Computed values

Calculations on the reaction Ge-Se + HCl → Ge-Cl + H-Se of one molecule with one Ge-Se bond in GeSe in non-crystalline form (at one 2.43 Å bond picked as typical, with the attacked Ge bonded to 2 Se and 1 Ge, and the leaving Se to 2 Ge at an angle of 104° to the bond, with the molecule beside it, before it reacts) with r²SCAN+rVV10 (remark: a learned potential made the glass) yield a distance of the departing selenium atom from the attacked germanium atom of 2.43 Å, a Ge–Cl_mol distance at the attacked Ge of 5.03 Å, an interatomic distance between the reacting molecule's Cl and the migrating H of 1.34 Å and a distance between the leaving Se and the transferred H of 4.91 Å.
With DFT-PBEsol, we obtain for silver cluster (n = 3) on a bare RuAl(110) substrate (lowest-energy structure found, unreacted with the surface) (remark: the same calculation in r2SCAN+rVV10 missed its lab check) an island binding energy per atom with respect to well-separated adatoms (> 0 if bound) of 0.17 eV, an energy cost of splitting off one atom as an isolated adatom of 0.27 eV, an energy per atom relative to the bulk metal of 0.12 eV and a binding energy per atom relative to free atoms (positive = bound) of 2.97 eV.
With DFT-PBEsol, we obtain for wurtzite-structure Al0.67Sc0.33N with 16.7% of its cation sites occupied by Y ((0001) thin film, in-plane biaxial strain +1%, one Al24Sc16Y8N48 quasirandom supercell, homogeneous ferroelectric switching along the path through the planar h-BN-like configuration) (remark: the same calculation in r2SCAN+rVV10 missed its lab check; real films switch at far lower fields) a forward-switching intrinsic E_c, from the steepest gradient of the energy–polarization path of 11.3 MV/cm and a backward-switching intrinsic E_c, from the steepest gradient of the energy–polarization path of 11.5 MV/cm.
Calculations on an O atom (bonded to 1 In and 3 Zn; 2.68 Å from the defect) at an O vacancy with one H 2.7 Å away (charge -1; as H on metal; the missing O was bonded to 1 In, 1 Ga and 1 Zn; the metals nearest to the vacant site are In at 1.3 Å, Ga at 1.6 Å, Zn at 2.7 Å, In at 3.1 Å and Ga at 3.4 Å) in melt-quenched amorphous InGaZnO4 (quench rate 270 K/ps) with DFT-r2SCAN (remark: not checked against measurements; a learned potential made the glass; metals trap two of the electrons, and in HSE06 such forms are almost never as stable as charge +1; without the cell's charged background, about 0.2 eV higher per unit of positive charge; with the core hole its sign may differ) yield an O 1s binding energy shift in the initial-state approximation, relative to the O mean in the pristine film of 0.19 eV and an O 1s binding energy shift without final-state effects, relative to the same atom in the absence of the defect of -0.06 eV.
With PBE0-D3(BJ)/SMD//B3LYP-D4, we obtain for oxidation by aqueous HO2⁻ of the Si–H bond in silicon modeled as a SiH(SiH3)2–H cluster (reactants plus 6 explicit H2O, etchant conc. 1 M, multistep oxidative route) (remark: this method missed its lab check) a Gibbs free energy of the reactant complex relative to the separated reactants at 25 °C of 23.8 kJ mol⁻¹, a ΔG_TS1 relative to the sum of the isolated reactants (Si–O bond making, T = 25 °C) of 47.5 kJ mol⁻¹, a Gibbs free energy of the intermediate (adduct) relative to the separated reactants at 25 °C of 33.6 kJ mol⁻¹, a G(TS2) − G(separated reactants) at 25 °C (TS2: H–O formation, Si–H and O–O cleavage) of 77.4 kJ mol⁻¹ and a Gibbs free energy change from the separated reactants to the product complex at 25 °C of -402.4 kJ mol⁻¹.
Calculations on one H sitting in an O vacancy of amorphous Ga-Sn oxide having Ga:Sn = 1:1 (Fermi level at the conduction band minimum (CBM), statistics over 6 possible electron trap sites) with DFT-r2SCAN (remark: a learned potential made the glass; not checked against measurements) yield a fraction of sites with thermodynamically stable charge state +1 of 100 %.
Calculations on the cleavage of the Ga–N bond by aqueous HF2⁻ in the Ga(OH)F(H2O)-NHGa(OH)2(H2O) cluster model of GaN (3 additional explicit water molecules, 1 M etchant, pathway in which the metal first binds the incoming group) with PBE0-D3(BJ)/SMD//B3LYP-D4 (remark: this method missed its lab check; the metal has fewer neighbors than in many solids, so may react far more easily than its film; the metal may hold too few waters; ωB97M-V's barriers on metals are below measured ones; forms with a further bridge, which can be much lower, were left out) yield an overall free-energy barrier ΔG‡ (25 °C, largest climb from the reactants or any earlier minimum) of 62.4 kJ mol⁻¹ and a base-10 logarithm of the per-bond Eyring rate in s⁻¹ at 25 °C and an etchant concentration of 1 mol L⁻¹ of 1.9.
With r²SCAN-D4//ωB97X-D3(BJ), we obtain for the reactant adduct in the vapor-phase protolysis step RhF6 + CH3OH → Rh(CH3O)F5 + HF (spin-3/2 state) (remark: not checked against measurements) an enthalpy relative to the separated reactants at 298 K of -68.7 kJ mol⁻¹.
With harmonic transition-state theory on RPBE//rev-vdW-DF2, we obtain for cyclo[CH(O)CHCHCHCH](ads) → CHCHCHCHCHO(ads) on Pt(111) a log10(k_f/s⁻¹) at 200 °C of 5.0, a log10(k_f/s⁻¹) at 300 °C of 6.5, a log10(k_f/s⁻¹) at 400 °C of 7.6 and a log10 k_r (s⁻¹) for the reverse reaction at 300 °C of 1.6.
With DFT-PBEsol, we obtain for a 4-atom Mg cluster on monolayer 1T-HfS2 (unreacted with the surface) (remark: the same calculation in r2SCAN+rVV10 missed its lab check; the flat form isn't level) a relative energy of the upright or heaped isomer with respect to the flat-lying isomer of 0.04 eV.
With TASK on r²SCAN geometries, we obtain for V-doped InGaZnO4 (R3m, 11.1% of Zn sites substituted, 1.4×10²¹ cm⁻³) (crystal with separate Ga and Zn layers, neutral dopants in a periodic supercell, undoped r2SCAN lattice parameters, without SOC) (remark: not checked against measurements) a band-center energy of the second-lowest V d level in the majority-spin conduction band, referenced to the VBM of 4.24 eV, a bottom of the second-lowest V d level in the conduction band in the majority-spin channel, referenced to the valence band maximum of 4.20 eV, an upper band edge of the 2nd-lowest V d level (majority spin) in the CB above the VB edge of 4.27 eV, a filling of the second-lowest majority-spin V d level in the conduction band of 0.0 % and a percentage of the second-lowest majority-spin V d level in the conduction band residing on the V atom of 79 %.
Calculations on S diffusion along the Σ9 (114)[1-10] symmetric tilt grain boundary in fcc Rh with DFT-r2SCAN (remark: this method missed its lab check) yield a vacancy-mediated migration barrier of substitutional S on Rh sites along [1-10], as an S–vacancy pair of 0.96 eV, a vacancy-mediated migration barrier of substitutional S on Rh sites along [22-1], as an S–vacancy pair of 1.41 eV, a S interstitial(cy) migration barrier along [1-10] of 0.97 eV and a S interstitial(cy) migration barrier along [22-1] of 2.50 eV.
Calculations on the C-vacancy pair (C_As–V_As) in zinc-blende gallium arsenide (F-43m) (charge +1, spin 1/2, about Cs symmetry, nucleus: C with 4 Ga at 1.98 to 2.08 Å, part of the defect, 6.28 Å from the atom with the most spin) with DFT-HSE06 (remark: this charge is never the stable one) yield a smallest-magnitude principal value of the ¹³C hyperfine tensor of 0.84 MHz, a principal ¹³C hyperfine coupling constant of intermediate magnitude of 0.99 MHz, a largest-magnitude principal value of the ¹³C hyperfine tensor of 1.78 MHz and a part of the ¹³C hyperfine constant a_iso due to core-electron spin polarization of -0.04 MHz.
With RPBE on r²SCAN geometries, we obtain for interstitial Hf in amorphous TiB2 (largest interstitial voids as initial sites, relaxed, arithmetic mean over sites) (remark: the same calculation in r2SCAN missed its lab check; a learned potential made the glass; the glass settled further at some sites; other atoms move most in some hops; single hops understate the barrier to diffusion) an activation energy of the lowest-barrier elementary jump of 2.16 eV and an insertion energy at the transition state of the easiest hop, with respect to bulk Hf of 1.89 eV.
With DD-PBE0 on HSE06 geometries, we obtain for Hg at the Si position (Hg_Si) in beta-silicon nitride (P63/m) (charge +1, spin 3/2, about C1 symmetry, nucleus: N with 2 Si at 1.71 Å and 1 Hg at 2.15 Å, 3.19 Å from the atom with the most spin) (remark: the ground state is unsure) an a_iso(¹⁴N) of 6.79 MHz, a ¹⁴N anisotropic hyperfine constant b (A∥ = a + 2b) of 10.2 MHz, a ¹⁴N nuclear quadrupole coupling constant of 4.24 MHz and a spin-up minus spin-down electron count in the atom's Voronoi cell of 0.618 electrons.
With DD-PBE0 on HSE06 geometries, we obtain for Co at the Si position (Co_Si) in disilicon dinitride oxide (Cmc21) (charge +1, spin 3, about C1 symmetry, nucleus: N with 2 Si at 1.72 to 1.73 Å and 1 Co at 1.80 Å, 1.8 Å from the atom with the most spin) an a_iso(¹⁴N) of 6.06 MHz, a ¹⁴N anisotropic hyperfine constant b (A∥ = a + 2b) of 1.84 MHz, a ¹⁴N nuclear quadrupole coupling constant of -0.65 MHz and a spin-up minus spin-down electron count in the atom's Voronoi cell of 0.446 electrons.
With PBEsol ΔSCF on r²SCAN+rVV10 geometries, we obtain for an Al atom (in AlCl2; bonded to 2 Cl, and to 2 O of the surface) of reacted AlCl3 (split into AlCl2 (on O and Zn) and Cl (on Zn)) on hydroxylated wurtzite ZnO(0001) (5.6 bridging OH/nm²) (areal coverage of 0.92 per square nanometer) (remark: not checked against measurements; the slab has an unscreened polarization field; other products may be lower) a XPS chemical shift of Al 2p3/2 vs. Al bonded to 3 Cl in AlCl3(g) of -4.71 eV.
Calculations on the La-Si pair (La_Hf–Si_Hf) in monoclinic hafnium oxide (charge -1, C1 symmetry, atom: the defect's Si, with 4 O as neighbours) with DFT-r2SCAN (remark: the structure may be metastable in r2SCAN) yield a largest wavenumber from the one-atom partial Hessian (rest of the lattice frozen) of 623 1/cm, a middle principal Einstein frequency of the atom with the rest of the lattice held fixed of 606 1/cm and a lowest principal Einstein frequency of the atom with the rest of the lattice held fixed of 556 1/cm.
With DD-PBE0 on HSE06 geometries, we obtain for the Ca-Zr pair (Ca_Al–Zr_Al) in corundum (alumina) (charge +1, spin 1/2, about C1 symmetry, nucleus: Al with 6 O at 1.79 to 2.19 Å, 2.19 Å from the atom with the most spin) a quadrupole coupling constant C_Q(²⁷Al) of -6.89 MHz and a spin-up minus spin-down electron count in the atom's Voronoi cell of -0.008 electrons.
With HSE06 on r²SCAN geometries, we obtain for a Ga atom (bonded to 4 O; 3.86 Å from the defect) at interstitial H (charge -1; as a hydroxyl; nearest metals Zn at 2.3 Å, Ga at 2.4 Å, Ga at 2.5 Å, Zn at 2.6 Å and Ga at 3.3 Å) in non-crystalline Ga-Zn oxide of metal composition Ga:Zn = 2:1 (remark: such values missed their lab check; a learned potential made the glass; it may ionize in a larger cell; metals trap two of the electrons) a ⁷¹Ga QCC (C_Q) of 27.9 MHz.
Calculations on Si3H8* → SiH3SiH2SiH2* + H* on Ni/Si-terminated NiSi(111) with 1.7 preadsorbed CH2CHCH2 per nm² (supercell area of 1.16 nm²) with RPBE//rev-vdW-DF2 (remark: the saddle has no imaginary mode on a rigid slab; the saddle is mainly another motion than the bond's breaking; it binds differently on the clean surface) yield a ΔE_a,app (covered − clean), with gas-phase reference states of 0.17 eV.
Calculations on the Cl-H pair (Cl_Te–H_i) in zinc-blende ZnTe (orthorhombic C_2v center, charge q = 0) with RPBE at r²SCAN's lattice yield an average H–Zn bond length (2 bonds of the defect H, 64-site supercell, single k-point) of 1.716 Å and an average Cl–Zn bond length (2 bonds of the defect Cl, 64-site supercell, single k-point) of 2.409 Å.
Calculations on Pbcn-phase HfO2 with Ba and Mo substituting 3.12% and 3.12% of the cations, respectively (stress-free, Hf30BaMoO64 SQS supercell, one configuration) with r²SCAN+rVV10 (remark: not checked against measurements) yield a smallest of the three pseudocubic lattice parameters of 4.927 Å, a length of the middle pseudocubic axis of 5.207 Å and a long-axis lattice parameter of the pseudocubic cell of 5.705 Å.
With r²SCAN-D4/SMD//B3LYP-D4, we obtain for Si-Si bond oxidation by H2O2 with F⁻ ions in aqueous solution, Si(SiH3)3-SiH3 cluster model of silicon (stepwise oxidation by 1 molar preassociated etchant with 3 added explicit waters) (remark: this method missed its lab check) an overall free-energy barrier ΔG‡ (25 °C, largest climb from the reactants or any earlier minimum) of 69.4 kJ mol⁻¹ and a base-10 logarithm of the per-bond Eyring rate in s⁻¹ at 25 °C and a pre-associated etchant concentration of 1 mol L⁻¹ of 0.6.
Calculations on a loss peak (mostly the O-H stretch of hydrogen-bonded OH2 bonded to Mg) in the infrared difference spectrum (after less before, reacting groups only, field normal to the surface, 20 cm-1 line width) of the step Mg-O-H* + Hf(NMe2)4 → Mg-O-Hf(NMe2)3* + HNMe2 (earlier: MgCp2 binds at O-H and loses Cp as CpH, then H2O replaces the grafted group's Cp with OH, releasing CpH) on hydroxylated (101) face of α-cristobalite SiO2 with 4.9 OH nm⁻² present as single silanols (1.6 nm² surface cell) with r²SCAN+rVV10 (remark: such values missed their lab check in r2SCAN+rVV10; other bonds also changed, which the equation doesn't show; the product may have lower forms) yield an ω_harm of 3255 1/cm.
With PBE0-D3(BJ)/SMD//B3LYP-D4, we obtain for the aqueous oxidation of the Si-Ge bond of Si(GeH3)(SiH3)(OH)-GeH3 (a cluster model of SiGe) by HO2⁻ (3 further explicit waters, etchant at 1 mol/L, multistep oxidation) (remark: this method missed its lab check) a Gibbs free energy of the reactant complex relative to the separated reactants at 25 °C of -17.9 kJ mol⁻¹, a ΔG_TS1 relative to the sum of the isolated reactants (Si–O bond making, T = 25 °C) of 24.9 kJ mol⁻¹, a Gibbs free energy of the intermediate (adduct) relative to the separated reactants at 25 °C of 2.9 kJ mol⁻¹, a Gibbs free energy of TS2 (Ge–O bond formation, Si–Ge and O–O bond cleavage, H transfer) relative to the separated reactants at 25 °C of 9.5 kJ mol⁻¹ and a Gibbs free energy change from the separated reactants to the product complex at 25 °C of -431.4 kJ mol⁻¹.
Calculations on the ligand transfer F* + AlCl(CH3)2 → CH3* + AlFCl(CH3), which hands CH3 to a top Zr atom (originally bonded to 5 F and 3 O; already with 1 CH3 in place of as many F) on fluorinated m-ZrO2(-111), F areal density 18.0 × 10¹⁴ cm⁻² (1.33 nm² supercell) with RPBE//r²SCAN+rVV10 (remark: not checked against measurements; the starting surface has a lower form; the surface is metastable, as it has a lower form) yield an adsorption energy of the reactant in the initial state, negative when bound of -0.09 eV and an overall reaction energy, separated reactants to separated products of 0.86 eV.
With rev-vdW-DF2 on r²SCAN+rVV10 geometries, we obtain for one triplet O2 molecule in amorphous HfAl2O5 (at one cell's lowest site, centred 2.04 Å from the nearest atom of the undisturbed glass, closest contact O to O 2.21 Å) (remark: not checked against measurements; a learned potential made the glass; bonds of the glass change; the search can miss sites where the gas takes an electron or reacts; the gas is partly an ion, which semilocal DFT favours; some of the gas's spin passes to the glass) a dissolution energy (referenced to the free gas, negative if favorable) of 1.64 eV.
With DFT-HSE06, we obtain for F on C's site next to Mg on Si's site in 4H-SiC (P63mc) (4H polytype, charge 0, spin 1/2, on the hexagonal site of C and the quasi-cubic site of Si, about C1 symmetry, nucleus: Si with 4 C at 1.86 to 1.89 Å, 2.93 Å from the atom with the most spin) (remark: this charge is never the stable one; the isotropic part lacks core polarization) a ²⁹Si A-tensor principal component of least magnitude of -20.4 MHz, a ²⁹Si hyperfine parameter A_2 (principal values ordered by magnitude) of -21.2 MHz and a ²⁹Si principal hyperfine coupling constant of largest magnitude of -26.5 MHz.
Calculations on a single H2 molecule on free-standing 1H-MoTe2 monolayer with one V_Te in the upper Te layer with HSE06-D3(BJ) on r²SCAN+rVV10 geometries (remark: r2SCAN+rVV10 missed its lab check on the few such cases measured; the molecule can also react with the sheet) yield an E_ads,phys (upper side, < 0 if bound) of -0.120 eV.
With r²SCAN on HSE06 geometries, we obtain for the Sc-Si pair (Sc_Hf–Si_Hf) in ordered Hf0.5Zr0.5O2 (Pc) (polar orthorhombic phase, Hf and Zr in alternate (001) planes, charge 0, spin 1/2, about C1 symmetry, nucleus: O with 1 Sc at 2.04 Å, 1 Zr at 2.10 Å and 1 Hf at 2.17 Å, 2.93 Å from the atom with the most spin) (remark: a lower, rearranged state exists) a ¹⁷O quadrupolar coupling constant C_Q of 1.26 MHz and a spin-up minus spin-down electron count in the atom's Voronoi cell of 0.026 electrons.
Calculations on a Ga atom (bonded to 4 O; 3.49 Å from the defect) at an O vacancy (charge 0; the missing O was bonded to 3 Ga; nearest metals Ga at 1.4 Å, Ga at 1.8 Å, Ga at 2.2 Å, Ga at 3.4 Å and Ga at 3.4 Å) in non-crystalline In-Ga oxide of metal composition In:Ga = 1:5 with HSE06 on r²SCAN geometries (remark: such values missed their lab check; a learned potential made the glass) yield a ⁷¹Ga QCC (C_Q) of 20.2 MHz.